Calculated properties

crystal	theory	remark	result
TaB$_{2}$ on a SiGe(110) substrate	r2SCAN with HSE06 band edges	this method failed its lab check	E$_{c}$ − E$_{F}$ at the interface 0.56 eV; E$_{F}$ − E$_{v}$ at the interface 0.47 eV
BiInO3/BaTiO3 on BaTiO3(001)	a dielectric-dependent hybrid with spin–orbit coupling	this method failed a lab check: barrier for electrons	E$_{c}$(BaTiO$_{3}$) - E$_{c}$(BiInO$_{3}$) -1.049 eV